Calculated properties

Compound & Symmetry & Case & Theory & Result \\
\hline
hexagonal SrLaMn3Pd9Sb3P4 & P-6, hexagonal & - & r²SCAN & average volume per atom 18.0 Å³ per atom \\
CuAu-type CuGaSe2 & - & (001) surface & r²SCAN & ionization potential (IP) 4.76 eV \\
orthorhombic KNa2LiGe2Si2 & Pnma, orthorhombic & - & r²SCAN & crystal density 2.45 g/cm3; formation energy ΔEcp relative to the most competing phases 10 meV atom⁻¹; cohesive energy Ec 2.91 eV per atom \\
monoclinic Y2IrO5 & C2/m, monoclinic & - & r²SCAN & crystal density 7.03 g/cm3; formation energy ΔEcp relative to the most competing phases 74 meV atom⁻¹; cohesive energy Ec 6.42 eV per atom \\
triclinic CuCoIn2Se5 & P1, triclinic & - & r2SCAN+rVV10 & average volume per atom 23.1 Å³ per atom \\
cubic YMnCo4 & F-43m, cubic & - & revTPSS & average volume per atom 13.4 Å³ per atom \\
CuMnGaO4 & Imma & - & r2SCAN+rVV10 & average volume per atom 10.1 Å³ per atom \\
tetragonal Sc2Sn & P4/nmm, tetragonal & - & r²SCAN & shear modulus 43 GPa; Young's modulus 107 GPa \\
triclinic Bi6RuO12 & P-1, triclinic & - & r²SCAN & shear modulus 25 GPa; Young's modulus 69 GPa \\
Ba2LaBiNi2Ru2O12 & R-3 & - & r²SCAN & crystal density 7.52 g/cm3; formation energy ΔEcp relative to the most competing phases 16 meV atom⁻¹; cohesive energy Ec 5.28 eV per atom \\
orthorhombic FeRu2P3 & Pnma, orthorhombic & double counting: fixed, bands: r2scan, kelvin: 600 & r2SCAN+DMFT at 600 K with a fixed double counting & magnetic-ion PDOS normalized to the total DOS at the poorer DMFT gap edge (0 when the gap is absent or determined by a wide band) 0.00 % \\
tetragonal Cr6B & P4_2/nmc, tetragonal & - & r²SCAN & magnetic moment per atom 0.00 μB per atom \\
orthorhombic TiRu3B2 & Pmm2, orthorhombic & - & r²SCAN & formation energy per atom -0.45 eV per atom \\
Sr2V2O5 & Ama2 & - & r2SCAN+U & energy gain of the most stable altermagnetic configuration over the lowest non-altermagnetic one 0.0 meV per magnetic atom \\
tetragonal Sc2B3 & I4/mmm, tetragonal & - & r²SCAN & formation energy per atom -0.24 eV per atom \\
orthorhombic K2LiSb3O9 & Pnn2, orthorhombic & - & r²SCAN & crystal density 4.62 g/cm3; formation energy ΔEcp relative to the most competing phases 34 meV atom⁻¹; cohesive energy Ec 4.18 eV per atom \\
monoclinic LaNbSe4 & C2/c, monoclinic & - & r2SCAN+rVV10 & magnetic moment per atom 0.00 μB per atom \\
trigonal CrRu3Al2 & P-3m1, trigonal & (10-10) surface & r²SCAN & work function Φ 4.49 eV \\
tetragonal FeGa2Al & P-42_1m, tetragonal & - & r²SCAN & theoretical smallest direct band-gap energy Eg,dir 0.81 eV \\
tetragonal Ti4MnAl3 & P4/mmm, tetragonal & (310) surface & GGA-PBEsol & surface energy per unit area 2.10 J/m² \\
W4Cr & R-3m & double counting: fixed, bands: pbesol, kelvin: 600 & PBEsol+DMFT at 600 K with a fixed double counting, paramagnetic & Eg (DMFT, paramagnetic) 0.0 eV; DMFT mass enhancement 1.10; DMFT Sommerfeld coefficient Cel/T per formula unit 6.7 mJ/(mol K²); long-time μ_loc (DMFT) 0.16 μB; DMFT instantaneous local magnetic moment 1.92 μB \\
triclinic Ca2FeMoO6 & P-1, triclinic & double counting: following, kelvin: 600 & PBEsol+DMFT at 600 K, paramagnetic & paramagnetic bandgap Eg calculated with DMFT 0.0 eV; largest long-lived local moment along one axis in paramagnetic DMFT 4.70 μB; max. local √⟨m_z²⟩ (DMFT) 4.70 μB \\
triclinic Sr3P2Se8 & P1, triclinic & - & r²SCAN & formation energy per atom -1.18 eV per atom \\
Zr3Nb2Sn2Ge & Ima2 & - & r²SCAN & magnetic moment per atom 0.00 μB per atom \\
Tl5Te2I & I4/mcm & (114) surface & r2SCAN+rVV10 & surface energy per unit area 0.34 J/m² \\
BeMnO2 & P3121 & - & PBEsol+DMFT at 600 K, paramagnetic & max. local √⟨m_z²⟩ (DMFT) 4.87 μB; largest long-lived local moment along one axis in paramagnetic DMFT 4.86 μB; paramagnetic bandgap Eg calculated with DMFT 4.7 eV \\
monoclinic MnTc3O8 & C2/m, monoclinic & - & r²SCAN & formation energy per atom -1.76 eV per atom \\
orthorhombic BiSc3F6 & Cmcm, orthorhombic & - & r2SCAN+rVV10 & formation energy per atom -3.47 eV per atom \\
V2Mn3C3 & C2/m & - & r²SCAN & shear modulus 93 GPa; Young's modulus 235 GPa \\
Be4NiO5 & Cmc21 & - & r2SCAN+U & formation energy per atom -2.66 eV per atom \\
triclinic OsWSe5 & P-1, triclinic & non-spin-polarized & r2SCAN+rVV10 & formation energy per atom -0.32 eV per atom \\
triclinic AgInO(AsO4) & P-1, triclinic & - & HSE06+D3 & formation energy per atom -1.07 eV per atom \\